In experiments on BaO (rocksalt, Fm-3m), the band gap is 4.0 eV. At the HSE06 hybrid DFT level, cubic barium oxide in F-43m shows a calculated energy gap of 3.59 eV.

At the HSE06 hybrid DFT level, trigonal NaSiO in P-3m1 shows a calculated smallest direct band-gap energy Eg,dir of 0.14 eV.

At the r2SCAN+rVV10 level, monoclinic RhTeCl in C2/m shows a theoretical density of 6.33 g/cm^3, a formation energy with respect to competing phases of -39 meV per atom and an energy of cohesion of 3.92 eV/atom.

At the r2SCAN meta-GGA level, hexagonal RhScGe in P-62m shows a theoretical density of 7.44 g/cm^3, a formation energy with respect to competing phases of -64 meV per atom, an energy of cohesion of 5.50 eV/atom and a total DOS at the Fermi energy of 0.34 per eV per atom.

At the r2SCAN meta-GGA level, Sc3BN in I4mm shows a formation energy of -0.82 eV/atom.

At the PBEsol, from the optical spectrum level, cubic CaTe3 in Im-3m (wavelength: 633, thickness: 10) shows a plasma frequency of the conduction electrons of 7.33 eV.

According to HSE06 hybrid DFT, cubic AgLi2Sb in Fm-3m has a calculated energy gap of 0.00 eV.

At the r2SCAN meta-GGA level, monoclinic SmBiP2O8 in P21 shows a formation energy of -2.68 eV/atom.

According to r2SCAN+rVV10, monoclinic Y3C3SBr in C2/m has a formation energy of -1.27 eV/atom.

According to r2SCAN meta-GGA, monoclinic BeAs2O6 in C2 has an optical permittivity ε_opt of 3.00, a lowest optical phonon frequency of 119 cm-1, a maximum zone-center phonon frequency with LO-TO splitting of 1053 cm-1 and a 1/ε∞ − 1/ε_0 of 0.173.

At the r2SCAN meta-GGA level, orthorhombic Na3O3N in Amm2 shows a magnetic moment per atom of 0.00 μB per atom.

At the r2SCAN+rVV10 level, cubic Os2ZrMg in Fm-3m shows a calculated energy gap of 0.00 eV.

According to DD-r2SCANH with spin-orbit coupling, AgAuO2 in P21/c has a DD-r2SCANH minimum direct gap minus fundamental gap of 0.33 eV.

At the r2SCAN meta-GGA level, GaSiP in P3m1 shows a volume per atom of 20.2 Å³/atom.

According to r2SCAN+rVV10, trigonal HfBCl in P-3m1 has a planar-surface αs of 56 %, a Q_LSP (−ε′/ε″) at 633 nm of 0.00, a reflectance R at λ = 633 nm of 32 % and a polarization-dependent reflectance difference (633 nm) of 3 points.

At the r2SCAN, averaged at 300 K level, monoclinic lanthanum cobalt manganite in C2/m shows an average effective mass of holes of 5.21 m_0.

At the r2SCAN meta-GGA level, cubic AlOs2Si in Fm-3m shows a ρ(300 K) for 8 nm × 8 nm wire from r2SCAN of 16.5 micro-ohm cm.

According to r2SCAN+rVV10 with independent particles and HSE06's gap, where absorption reaches 1 per μm, Ba3NbAs3Se in Pnma (remark: by direct transitions alone, 0.26 eV above the indirect gap) has a threshold energy hν for an absorption coefficient of 1 per micron of 1.73 eV.

At the time-dependent r2SCAN level, hexagonal TaBaS3 in P63/mmc shows a TDDFT principal electron energy-loss peak position of 23.6 eV.

At the HSE06 hybrid DFT level, triclinic In2AgTe3I in P1 shows a calculated smallest direct band-gap energy Eg,dir of 1.64 eV.

According to r2SCAN meta-GGA, monoclinic TiLi4Ge3B4O16 in P2 has a theoretical density of 3.46 g/cm^3 and an energy of cohesion of 5.71 eV/atom.

According to GW (G₀W₀@r2SCAN), monoclinic calcium chlorite in C2 has a calculated energy gap of 4.86 eV.

According to r2SCAN meta-GGA, rhombohedral sodium hexafluoroantimonate in R-3 has a theoretical density of 3.54 g/cm^3, a formation energy with respect to competing phases of -193 meV per atom and an energy of cohesion of 3.84 eV/atom.

According to an optimally tuned hybrid (PBE-based, with a spin-orbit correction), monoclinic HgLu2O2Br4 in C2/m has a calculated optimally tuned hybrid-functional separation between the lowest direct gap and the fundamental gap of 0.42 eV.

According to r2SCAN meta-GGA, orthorhombic V2B3 in Cmcm has a planar-surface αs of 41 %, a Q_LSP (−ε′/ε″) at 450 nm of 0.00, a reflectance R at λ = 450 nm of 50 % and a polarization-dependent reflectance difference (450 nm) of 5 points.

According to r2SCAN+D4, tetragonal thorium nitride iodide in P4/nmm has a static dielectric constant of 16.8.

At the DFT (PBE) level, tetragonal Pd2YAs2 in I4/mmm shows a theoretical density of 7.94 g/cm^3, a formation energy with respect to competing phases of 82 meV per atom, an energy of cohesion of 4.29 eV/atom and a total DOS at the Fermi energy of 0.30 per eV per atom.

According to r2SCAN meta-GGA, Cu2InCrS4 in Pm has a theoretical density of 4.88 g/cm^3, a formation energy with respect to competing phases of 71 meV per atom and an energy of cohesion of 3.83 eV/atom.

According to r2SCAN+rVV10, rock-salt yttrium monotelluride has a theoretical density of 6.22 g/cm^3, a formation energy with respect to competing phases of 35 meV per atom, an energy of cohesion of 4.97 eV/atom and a total DOS at the Fermi energy of 0.56 per eV per atom.

According to HSE06 hybrid DFT, YGeSbO6 in Cm has a volume per atom of 12.6 Å³/atom.

According to r2SCAN meta-GGA, monoclinic Al2Ca3P4 in C2/c has a formation energy of -1.19 eV/atom.

According to r2SCAN+rVV10, hexagonal GaRhTh in P-62m has a largest principal plasma frequency of 3.86 eV and a ħω_p,max − ħω_p,min of 0.90 eV.